{"formula": "InScCu₂O₂Te₂", "sg": "P4mm", "xc": "r²SCAN", "enthalpy of formation [eV atom⁻¹]": -1.3}
{"formula": "Cu₂TeI₆", "sg": "R3̄", "xc": "r²SCAN+D4", "enthalpy of formation [eV atom⁻¹]": -0.4}